With r2SCAN+SOC, we obtain for ZrPo (P63/mmc) an enthalpy of formation of -0.24 eV/atom. With PET-OMat-S (machine-learned potential), we obtain for Pd5Ag2S (I4mm) an enthalpy of formation of -0.08 eV/atom. With MACE-MPA-0 (machine-learned potential), we obtain for SrMgSb (I4/mmm) an enthalpy of formation of -0.72 eV/atom. With r2SCAN, we obtain for KGaGeO4 (C2) an enthalpy of formation of -1.99 eV/atom. Calculations on Co2IrAl4 (R-3m) with PBEsol yield an enthalpy of formation of -0.59 eV/atom. With AM05, we obtain for Au4Sn (I4/m) (remark: doubtful: it includes the strain energy of another functional's geometry) an enthalpy of formation of -0.05 eV/atom. Calculations on Co2In2Cu (R3m) with MACE-MPA-0 (machine-learned potential) yield an enthalpy of formation of 0.40 eV/atom. Calculations on PdIrSi2 (P4mm) with MACE-MPA-0 (machine-learned potential) yield an enthalpy of formation of -0.48 eV/atom. Calculations on Ag5Cu2Au (P1) with PBEsol yield an enthalpy of formation of 0.03 eV/atom. Calculations on D0a MoNi3 with r2SCAN yield an enthalpy of formation of -0.05 eV/atom. With PBEsol, we obtain for Ba6NiZn (P-31c) an enthalpy of formation of 0.01 eV/atom. Calculations on Nb6Pd7 (R-3m) with r2SCAN+rVV10 yield an enthalpy of formation of -0.17 eV/atom.